Computed values

- ordered Cd0.5Hg0.5S (Pna21, orthorhombic), -0.75% (001) biaxial strain: Stillinger-Weber (force field) ΔE vs. the undeformed cell 1.140 meV/atom, average in-plane stress (tensile positive) -0.979 GPa
- ZrPtS4 (P2/m), +1% uniaxial strain along [001]: rVV10 ΔE vs. the undeformed cell 0.527 meV/atom, stress along the uniaxial loading direction (positive for tension) 0.799 GPa
- Nb3Mo3PbGe (niobium molybdenum lead germanide) (R3, rhombohedral), +2% uniaxial strain parallel to [0001]: PET-OMat-S (machine-learned potential) ΔE vs. the undeformed cell 3.679 meV/atom, stress along the uniaxial loading direction (positive for tension) 3.470 GPa
- ordered Hg0.4Cd0.6Se0.8Te0.2 (Imm2, orthorhombic), (100) biaxial strain, ε∥ = +2%, ε⊥ = 0: Stillinger-Weber (force field) ΔE vs. the undeformed cell 8.154 meV/atom, average in-plane stress (tensile positive) 2.183 GPa
- Ni7Sn intermetallic (P-6m2, hexagonal), (0001) biaxial strain, ε∥ = -3.6%, ε⊥ = 0: SevenNet-0 (machine-learned potential) ΔE vs. the undeformed cell 46.82 meV/atom, average in-plane stress (tensile positive) -19.51 GPa
- Cu2ZnSnS4 (copper zinc tin sulfide) (Pmn21, orthorhombic), +2.4% (010) biaxial strain: SevenNet-l3i5 (machine-learned potential) ΔE vs. the undeformed cell 7.631 meV/atom, average in-plane stress (tensile positive) 2.470 GPa
- Al7PSb6 (I-4m2, tetragonal), +1% uniaxial strain parallel to [100]: DFT-PBEsol ΔE vs. the undeformed cell 0.679 meV/atom, stress along the uniaxial loading direction (positive for tension) 0.793 GPa
- RuO4 (ruthenium oxide) (C2/c, monoclinic), +2% (001) biaxial strain: r2SCAN+D3(BJ) ΔE vs. the undeformed cell 0.734 meV/atom, average in-plane stress (tensile positive) 0.618 GPa
- Cs3Na6SbAs2O12 (I222), +1.5% shear strain between [010] and [001]: DFT-PBEsol ΔE vs. the undeformed cell 0.212 meV/atom, shear stress component 0.261 GPa
- Ni2SiO4 spinel, -1.5% strain along [111], no Poisson relaxation: PET-OMat-S (machine-learned potential) ΔE vs. the undeformed cell 2.306 meV/atom, stress along the uniaxial loading direction (positive for tension) -5.176 GPa
- BaAg2Ge2 (barium silver germanide) (I4/mmm, tetragonal), +1.6% uniaxial strain parallel to [100]: SevenNet-l3i5 (machine-learned potential) ΔE vs. the undeformed cell 0.995 meV/atom, stress along the uniaxial loading direction (positive for tension) 0.830 GPa
- CdAs2 (cadmium arsenide) (I4122, tetragonal), +0.8% (100) biaxial strain: PET-OMAD-S (machine-learned potential) ΔE vs. the undeformed cell 0.479 meV/atom, average in-plane stress (tensile positive) 0.389 GPa
- Ba2Ga3Al4Ge (barium gallium aluminum germanide) (P-4m2, tetragonal), +3% (001) biaxial strain: DFT (r2SCAN) (remark: doubtful) ΔE vs. the undeformed cell 13.47 meV/atom
- Zr5Si4 (zirconium silicide) (R-3m, rhombohedral), +1.5% (0001) biaxial strain: SG4 (remark: doubtful) ΔE vs. the undeformed cell 1.967 meV/atom
- Al4InGaP4As2 (Cm, monoclinic), +4.5% uniaxial strain parallel to [001]: GFN1-xTB (tight binding) ΔE vs. the undeformed cell 11.37 meV/atom, stress along the uniaxial loading direction (positive for tension) 3.693 GPa
- Ta2Nb5 (I4/mmm), +2% biaxial strain in the (001) plane: PET-MAD-S 1.6 (machine-learned potential) ΔE vs. the undeformed cell 4.918 meV/atom, average in-plane stress (tensile positive) 2.240 GPa